First-principles data

Ca₃PtIn₃Si₂ (space group No. 189) by r²SCAN -> real part of the dielectric function at 633 nm 6.9, Im(ε) at 633 nm 23
La₄Ir₂Br (space group No. 166) by r2SCAN+rVV10 -> real part of the dielectric function at 633 nm -1.0, Im(ε) at 633 nm 6.9
Y₃Cu₄Ge₄ (space group No. 71) by r²SCAN -> real part of the dielectric function at 633 nm 0.18, Im(ε) at 633 nm 12
CuTe₂ (space group No. 164) by r2SCAN+rVV10 -> real part of the dielectric function at 633 nm -25, Im(ε) at 633 nm 11
YNiAl₄ (space group No. 63) by r²SCAN -> real part of the dielectric function at 633 nm 0.61, Im(ε) at 633 nm 24
Mg₂Ir₂Si (space group No. 127) by r²SCAN -> real part of the dielectric function at 633 nm 12, Im(ε) at 633 nm 9.7
V₄InAl (space group No. 123) by r²SCAN -> real part of the dielectric function at 633 nm 13, Im(ε) at 633 nm 24
Y4In5 (space group P63/mcm) by r²SCAN -> real part of the dielectric function at 633 nm -8.1, Im(ε) at 633 nm 21
LaScAu₄In₂ (space group No. 166) by r²SCAN -> real part of the dielectric function at 633 nm -11, Im(ε) at 633 nm 13
VCrIr2 (space group P4/mmm) by r²SCAN -> real part of the dielectric function at 633 nm -2.7, Im(ε) at 633 nm 34
Ta3Ru5B2 (space group P4/mbm) by r²SCAN -> real part of the dielectric function at 633 nm 28, Im(ε) at 633 nm 24
ZrCu3Si2 (space group C2/m) by r²SCAN -> real part of the dielectric function at 633 nm 5.2, Im(ε) at 633 nm 19
La₃C₂Br₃ (space group No. 20) by r2SCAN+rVV10 -> real part of the dielectric function at 633 nm 6.2, Im(ε) at 633 nm 7.8
HoCr₂Si₂ (space group No. 139) by r²SCAN -> real part of the dielectric function at 633 nm 12, Im(ε) at 633 nm 28
ScSe (space group No. 194) by r²SCAN -> real part of the dielectric function at 633 nm -6.5, Im(ε) at 633 nm 6.0
SrNi2Rh (space group R-3m) by r²SCAN -> real part of the dielectric function at 633 nm -6.3, Im(ε) at 633 nm 14